gaseous dichlorodioxochromium (CrO2Cl2), O atom (bonded to Cr; one of 2 alike), molecule in isolation | r2SCAN+rVV10 | internuclear distance of the oxygen-chromium bond: 1.55 angstrom